Relaxed structures from a DFT study of the aqueous cleavage of the Si-As bond of SiF3-AsH2 (a cluster model of arsenic-doped silicon) by OH⁻; 3 further explicit waters

They can include metastable forms and fragments. Learned potentials proposed many of the starting structures.

The reactants' complex (1 As, 3 F, 9 H, 4 O and 1 Si atoms, charge -1, singlet), relaxed in B3LYP-D4 in a continuum of water:
18
pbc="F F F"
F 0.498 -0.578 2.042
Si -1.028 -0.739 1.581
F -1.739 -1.477 2.817
F -1.003 -1.853 0.426
As -1.993 1.274 0.895
O 1.61 0.127 -1.322
O 1.566 2.18 0.29
O 1.988 -2.343 -0.564
O -0.765 0.115 -2.411
H -2.035 1.721 2.354
H -3.369 0.617 0.966
H 2.237 0.328 -2.032
H 0.632 2.429 0.347
H 1.58 1.381 -0.34
H 1.842 -1.38 -0.861
H 1.105 -2.66 -0.329
H -1.288 0.727 -1.872
H 0.161 0.13 -1.988

The products' complex (1 As, 3 F, 9 H, 4 O and 1 Si atoms, charge -1, singlet), relaxed in B3LYP-D4 in a continuum of water:
18
pbc="F F F"
F -2.788 -1.14 1.843
Si -1.513 -0.646 0.929
F -1.682 -2.025 -0.034
F -1.365 0.736 1.935
As 0.885 2.671 -0.073
O 0.029 -1.156 1.354
O 0.024 -0.281 -2.51
O -1.806 0.31 -0.415
O 1.707 -1.734 -0.759
H 1.273 3.145 1.325
H 2.148 3.247 -0.706
H 0.662 -0.81 -1.983
H 0.486 -0.547 1.953
H 1.509 1.297 0.127
H 1.679 -2.689 -0.919
H -1.711 1.259 -0.241
H -0.665 -0.044 -1.855
H 1.13 -1.593 0.029

An intermediate (1 As, 3 F, 9 H, 4 O and 1 Si atoms, charge -1, singlet), relaxed in B3LYP-D4 in a continuum of water:
18
pbc="F F F"
F -0.331 -2.883 -1.207
Si -0.793 -1.645 -0.105
F -2.016 -2.599 0.453
F -1.258 -0.424 1.026
As -1.044 -0.102 -1.904
O 0.667 -1.789 0.723
O 1.317 2.243 -0.626
O 2.26 0.396 1.194
O -0.978 2.359 1.043
H -2.355 0.509 -1.434
H -1.708 -1.065 -2.876
H 1.249 -2.471 0.354
H 1.706 1.577 -0.007
H 0.891 1.705 -1.316
H 2.05 0.737 2.077
H 1.668 -0.386 1.078
H -0.195 2.441 0.455
H -1.131 1.396 1.072

An intermediate (1 As, 3 F, 9 H, 4 O and 1 Si atoms, charge -1, singlet), relaxed in B3LYP-D4 in a continuum of water:
18
pbc="F F F"
F 2.482 -0.736 3.327
Si 1.703 -0.058 2.115
F 2.507 1.279 1.795
F 1.93 -1.01 0.86
As 0.729 2.157 -1.219
O -2.245 -1.68 -0.298
O -0.079 -1.157 -1.869
O 0.191 0.162 2.508
O -1.572 0.738 0.803
H 2.05 1.4 -1.389
H 0.454 2.134 -2.727
H -3.058 -1.669 -0.826
H -0.224 -1.153 -2.828
H 0.102 -0.208 -1.642
H -1.913 -0.12 0.442
H -1.509 -1.574 -0.953
H -0.99 1.097 0.08
H -0.558 0.398 1.821

An intermediate (1 As, 3 F, 9 H, 4 O and 1 Si atoms, charge -1, singlet), relaxed in B3LYP-D4 in a continuum of water:
18
pbc="F F F"
F 2.249 0.65 -1.471
Si 2.314 0.44 0.121
F 3.783 -0.171 0.348
F 2.432 1.931 0.702
As -1.344 2.956 -0.57
O -1.196 0.325 1.152
O -2.38 -1.655 -0.105
O 1.168 -0.422 0.726
O 0.139 -2.57 -0.569
H -0.178 2.54 -1.474
H -0.416 3.767 0.343
H -1.743 -0.382 0.674
H -1.29 1.238 0.573
H -2.781 -1.388 -0.947
H 0.587 -1.829 -0.083
H -0.202 0.033 1.014
H -1.521 -2.09 -0.35
H 0.376 -3.374 -0.084
